ZnCo3Sc4 (space group No. 123) / r2SCAN / quadrupole coupling size (Zn): 0.139 MHz / highest NQR line (Zn): 0.042 MHz
Cu2Ba2F7 (space group No. 2) / r2SCAN / magnetisation: 0.062 T
IrMoTa6 (space group No. 139) / r2SCAN / states at Fermi level with spin-orbit coupling: 0.48 per eV per atom
AmNaCs2F6 (space group No. 225) / r2SCAN / magnetisation: 0.36 T
Sn2CeLaNa2 (space group No. 187) / r2SCAN / electrons per atom (filled shells, Ce 4f): 1.2 / band centre from the Fermi level (filled shells, Ce 4f): -0.20 eV / electrons per atom (filled shells, Sn 5s): 1.4 / band centre from the Fermi level (filled shells, Sn 5s): -6.76 eV / electrons per atom (filled shells, Sn 5p): 3.2 / band centre from the Fermi level (filled shells, Sn 5p): -1.42 eV
KRbGeTeSe2 (space group No. 12) / r2SCAN+rVV10 / field gradient Vzz (Te): -52.9 ×10²¹ V/m² / field gradient's asymmetry (Te): 0.50
Sn3PS4F3 (space group No. 146) / r2SCAN shifted to the HSE06 gap / refractive index at 589 nm (across c): 2.20 / refractive index at 589 nm (along c): 2.32
Co3W (space group No. 187) / r2SCAN / resistivity times mean free path along worst axis: 39.0 ×10⁻¹⁶ Ω m²
CrZnCsTe3 (space group No. 11) / r2SCAN+rVV10 / hole mass (at 10° from [101]): 0.33 m_e / hole mass (along b): 1.4 m_e / hole mass (at 3° from [10−1]): 2.1 m_e
Mg3TeSe2 (space group No. 9) / r2SCAN+rVV10 / elastic constant (C44): 13.7 GPa / elastic constant (C55): 13.5 GPa / elastic constant (C66): 18.4 GPa / elastic constant (C15): 6.9 GPa / elastic constant (C25): -6.7 GPa / elastic constant (C35): 0.0 GPa
KRbTe2 (space group No. 189) / r2SCAN+rVV10 / field gradient Vzz (Rb): -0.24 ×10²¹ V/m² / field gradient's asymmetry (Rb): 0.66 / quadrupole coupling size (Rb): 0.779 MHz / highest NQR line (Rb): 0.416 MHz / field gradient Vzz (K): 0.02 ×10²¹ V/m² / field gradient's asymmetry (K): 0.90
RhGaO3 (space group No. 36) / r2SCAN+rVV10 / mean electron effective mass: 3.70 electron masses